Computed values

r²SCAN predicts that the (111) surface of Na2PdSn (space group F-43m) has a γ_surf of 0.3 J/m².
r²SCAN predicts that ZrNi2B2C(001) surface (space group I4/mmm) (non-spin-polarized) has a γ_surf of 1.9 J/m².
r²SCAN+rVV10 gives the (11-20) surface of MgZnTeSe (space group R3m) a γ_surf of 0.5 J/m².
r²SCAN predicts that the (11-23) facet of sodium silver indium sulfide (NaAg3In4S8) (space group R-3m) (remark: perhaps lowered by a distortion) has a γ_surf of 0.5 J/m².
r²SCAN+rVV10 predicts that the (11-20) facet of copper indium gallium oxide (Cu2InGaO4) (space group P-3m1) has a γ_surf of 1.1 J/m².
GGA-PBEsol gives the (203) facet of titanium tantalum carbide (Ti7Ta3C8) (space group Pm) a γ_surf of 2.2 J/m².
r²SCAN+rVV10 gives La2Ac4O6Te3(001) surface (space group Fmmm) a γ_surf of 0.9 J/m².
r²SCAN predicts that the (010) facet of scandium aluminum titanium oxide (ScAlTiO5) (space group Amm2) has a γ_surf of 1.1 J/m².
r²SCAN gives the (131) surface of TiAl5 (space group Cmmm) a γ_surf of 0.9 J/m².
DFT-LDA gives half-Heusler TiNiSb(110) surface (non-spin-polarized) a γ_surf of 1.4 J/m².
r²SCAN predicts that the (01-11) facet of calcium zinc oxide (CaZnO2) (space group P3m1) has a γ_surf of 0.7 J/m².
r²SCAN gives the (111) surface of Na2BaO (space group P4/nmm) a γ_surf of 0.3 J/m².
r²SCAN+rVV10 gives the (101) facet of silver indium aluminum telluride (Ag2InAlTe4) (space group I-4) a γ_surf of 0.4 J/m².
r²SCAN gives CsWReSiN6(112) surface (space group I41/a) (remark: may be polar) a γ_surf of 1.2 J/m².
r²SCAN+rVV10 gives Sn(C2H6)(HF)2F2·2H2O(01-1) surface (space group P1) (remark: perhaps lowered by a distortion) a γ_surf of 0.2 J/m².
r²SCAN predicts that the (011) facet of titanium oxide (TiO2) (space group Pbcn) (remark: perhaps lowered by a distortion) has a γ_surf of 1.3 J/m². As measured, TiO2 (rutile, P42/mnm) has a mean surface energy of 2.2 J/m² (anhydrous surface).